Simulation summary

BLYP+D3(BJ) predicts that a neutral Zn-on-Mg antisite in MgCd2ZnSe4 in Pm (32-atom cell, from the pure elements) (remark: doubtful: it includes the strain energy of another functional's geometry) has a defect formation energy of 1.7 eV.
HSE predicts that a Vac_La^0 center (next to 3 Pd and 4 Pt) in La4PtPd3 in Pmm2, #25 (supercell size: 32 atoms, reference: pure elements) (remark: doubtful: it includes the strain energy of another functional's geometry) has a defect formation energy of 2.9 eV.
BEEF-vdW gives a Sn_Ag^0 center (next to 10 Ag and 2 Sn) in Ag7Sn in Fm-3m, #225 (Sn-rich case, periodic cell with 32 atoms) (remark: doubtful: it includes the strain energy of another functional's geometry) a defect formation energy of 0.7 eV.
SCAN predicts that a Vac_Y^0 center in YMn2Ge2 in I4/mmm, #139 (supercell size: 25 atoms, reference: pure elements) (remark: doubtful: it includes the strain energy of another functional's geometry) has a defect formation energy of 4.1 eV.
MACE-MPA-0 (machine-learned potential) predicts that a Vac_Rh^0 center in SrMgRh4 in F-43m, #216 (supercell size: 24 atoms, reference: pure elements) has a defect formation energy of 1.0 eV.
HSE06+D3(BJ) gives a W_Ta^0 center (site 2 of 2) in Ta2NbWS8 in Pmm2, #25 (supercell size: 24 atoms, reference: pure elements) (remark: doubtful: it includes the strain energy of another functional's geometry) a defect formation energy of 1.0 eV.
GGA-PBEsol gives a Vac_Ag^0 center in AgGaBr2I2 in P1, #1 (supercell size: 30 atoms, reference: pure elements) (remark: doubtful) a defect formation energy of 1.2 eV.
SOGGA predicts that a H_i^0 center in Ca3N in P63/mcm, #193 (Ca-rich case, periodic cell with 24 atoms) (remark: doubtful: it includes the strain energy of another functional's geometry) has a defect formation energy of -0.6 eV.
BLYP gives a Vac_Sr^0 center in SrLaAg2Ge2 in P-3m1, #164 (supercell size: 24 atoms, reference: pure elements) (remark: doubtful: it includes the strain energy of another functional's geometry) a defect formation energy of 3.2 eV.
MACE-MPA-0 (machine-learned potential) gives a Vac_C^0 center (site 2 of 2) in Zr4Nb2C3N3 in C2/m, #12 (supercell size: 36 atoms, reference: pure elements) a defect formation energy of 1.6 eV.
DFT-LDA gives a Sb_Ga^0 center (site 2 of 5) in InGa5P3Sb3 in P1, #1 (supercell size: 24 atoms, reference: pure elements) (remark: doubtful: it includes the strain energy of another functional's geometry) a defect formation energy of 1.6 eV.
r²SCAN predicts that a neutral O vacancy in LaNi2O4 in I41/a (28-atom cell, from the pure elements) has a defect formation energy of 3.2 eV.
r²SCAN predicts that a neutral Sc vacancy (site 4 of 4) in Sc4InGa3N8 in P3m1 (48-atom cell, from the pure elements) has a defect formation energy of 10.0 eV.
r2SCAN+SOC gives a Sr_Pt^0 center (4-fold site) in Sr2Pt3AuAs4 in P-4m2, #115 (supercell size: 40 atoms, reference: pure elements) (remark: doubtful: it includes the strain energy of another functional's geometry) a defect formation energy of -0.6 eV.
PET-OMat-S (machine-learned potential) gives a neutral Sc vacancy (13-fold site) in YSc2Zn in P4mm (32-atom cell, from the pure elements) a defect formation energy of 1.7 eV.
GGA-PBEsol predicts that a Vac_O^0 center in NpCuPO in P4/nmm, #129 (supercell size: 32 atoms, reference: pure elements) has a defect formation energy of 4.9 eV.